According to GGA-PBE, Sb substituting for Cd in CdS [P-3m1] (1 in 18) has an energy of substitution of 1.1 eV.
According to GGA-PBE, the (111) surface of Ag [Fm-3m] (12.0 Å film) has a γ$_{surf}$ of 0.8 J m-2. Experimentally, Ag (Fm-3m) has a mean surface energy of 1.14 J/m² (crystal-vapour).